Computed values

compound, space group, theory, result
rhombohedral BaSb2Sn2, R-3m, r2SCAN+rVV10, antimony 5s occupation number per atom 1.7; Sb 5s-band center vs. EF (occupied states) -9.84 eV; antimony 5p occupation number per atom 3.9; Sb 5p-band center vs. EF (occupied states) -3.06 eV
rhombohedral CeN2Nd, R-3m, r2SCAN meta-GGA, cerium 5d occupation number per atom 1.6; Ce 5d-band center vs. EF (occupied states) -2.90 eV; cerium 4f occupation number per atom 1.0; Ce 4f-band center vs. EF (occupied states) -1.12 eV; neodymium 5d occupation number per atom 1.6; Nd 5d-band center vs. EF (occupied states) -2.64 eV